Simulation summary

With HSE, we obtain for V_Ga decorated with H near the a-HfO₂/a-InGaZnO₄ interface (1.0 Å into the amorphous InGaZnO4 from interface 1) (remark: one site in one model; shallow levels aren't counted; the defect moves or rebonds away from this site; includes a wider rearrangement of the stack; a broken-symmetry spin state; its depth differs with its charge) a q(EF = E_VBM), a-InGaZnO₄ of 4 e and a stable charge state at the CBM of amorphous InGaZnO₄ of -2 e. Calculations on a Sr_{Hf}-F_{O} pair in m-hafnium oxide (charge 0, spin 1/2, on the O site with 3 Hf at a mean 2.08 Å, about C1 symmetry, nucleus: Sr with 1 F at 2.30 Å and 6 O at 2.31 to 2.47 Å, part of the defect, 2.37 Å from the atom with the most spin) with HSE (remark: this charge is never the stable one; the isotropic part lacks core polarization) yield an isotropic HFC of ⁸⁷Sr of -17.6 MHz and an axial part (A∥ − A_iso)/2 of the ⁸⁷Sr hyperfine interaction of -5.61 MHz. With harmonic transition-state theory on RPBE//rev-vdW-DF2, we obtain for the elementary step Rh(CH₂CHCH₂)₃* → Rh(CH₂CHCH₂)₂(CH₂CHCH)* + H* on O-covered Rh(211) with 7.9 preadsorbed O atoms per nm² (1.78 nm² cell) (remark: may be too fast, as any rise to the separated fragments isn't counted) a log10 of the probability of reaction per impinging gas molecule at 300 °C, provided the layer does not block it of -17.7. With HISS, we obtain for Zn substituting for Si near the a-SiO₂/a-InGaZnO₄ interface (5.3 Å into the amorphous SiO2 from interface 1, at a site bonded to 4 O) (remark: one site in one model; involves a charge at which the stack's own anions bond to each other; the same calculation in HSE06 missed its lab check) an effective correlation energy U for defect charge q = -1 of -0.37 eV. Calculations on an O atom (bonded to 1 In and 3 Zn at 1.96 to 2.20 Å) in amorphous In-Zn oxide (In:Zn = 1:2) (defect-free, quenched sample 4) with r²SCAN (remark: such values missed their lab check; a learned potential made the glass) yield a C_Q(¹⁷O) of -2.33 MHz and a quadrupolar asymmetry parameter ηQ of 0.53. With HSE, we obtain for the point defect As_{Se} in Zn₃MgSe₄ (#215) (an ordered alloy) (remark: a further charge may be stable; not checked against measurements) a minimum stable charge q_min of -1 e. Calculations on C on O's site next to Sr on Hf's site in HfZrO4 (Pc) (polar orthorhombic phase, Hf and Zr in alternate (001) planes, charge -2, at a 4-fold site of O, C1 symmetry) with PBEsol at r²SCAN's lattice yield a d(C–O) at the defect of 1.537 Å. With HSE, we obtain for Ta migration by the interstitial mechanism in θ-Al2O3 (C2/m) (path: the lowest for long-range travel along one line, charge +2) (remark: a rival form or path lies close; the supercell may bias an open shell's anisotropy; not checked against measurements) a strain derivative of the migration barrier for biaxial strain in the (001) plane (tensile positive) of 10 meV/% and a strain sensitivity of the diffusion (migration) barrier, ∂Em/∂ε, uniaxial stress along [100], tension positive of -57 meV/%. Calculations on the etch step (*Si)3SiCl + F(g) → Si-F-Si, with the radical bridging the two atoms whose bond has parted (F• breaking the Si-Si back bond) on Si(111) with every top Si atom bearing a single Cl (1.15 nm² cell) with r²SCAN+rVV10 (remark: the gas has taken charge in one state, which semilocal DFT tends to put too low) yield a zero-point energy correction to the pre-reaction adsorption energy of 0.01 eV. Calculations on Al(CH₃)₃/Ru(101̄5) with 1.8 acac nm⁻² preadsorbed (1.69 nm² cell, acac: acetylacetonate) with r²SCAN+rVV10//rev-vdW-DF2 (remark: the same calculation in rev-vdW-DF2 missed its lab check on clean surfaces; an adsorbed state may be short-lived; it may split as it lands; the clean surface's cell may differ in width) yield an E_ads − E_ads(clean surface), positive if weaker of -0.02 eV. Calculations on an In atom (bonded to 5 O and 1 H; to 6 O without the defect; 1.95 Å from the defect) at an O vacancy holding two H (charge 0; as two H on metals; the missing O was bonded to 3 In; nearest metals In at 1.9 Å, In at 2.3 Å, In at 2.4 Å, Zn at 3.2 Å and Zn at 3.3 Å) in amorphous In-Zn-O with In:Zn = 1:1 with r²SCAN (remark: not checked against measurements; a learned potential made the glass; includes a lasting rearrangement of the glass; with the core hole its sign may differ) yield an initial-state ΔBE(In 1s) vs. the In mean in the defect-free film of 0.04 eV and an initial-state ΔBE(In 1s) vs. the same atom without the defect of 0.20 eV. With r²SCAN, we obtain for an excess chlorine atom in a-TiN (in one cell, at the most stable site, with nearby atoms Ti 2.34, Ti 2.59, Ti 2.66, Ti 2.74, Ti 2.75 Å away, without zero-point energy) (remark: not checked against measurements; the glass itself settled at a site, which makes this unsure; a site's energy may be too low, if the glass itself settled; a most stable site has a host atom moved to another place, and a lower one may have been missed; a learned potential made the glass) a solution energy E_sol at the lowest-energy site (per atom, referenced to Cl₂ gas) of -2.19 eV.